First-principles data

According to DFT-r2SCAN, LaCo₄Ga (space group #65) has a volume of 15.5 Å³/atom.
According to MACE-MPA-0 (machine-learned potential), BeInAlSe4 (space group I-4) has a volume of 25.0 Å³/atom.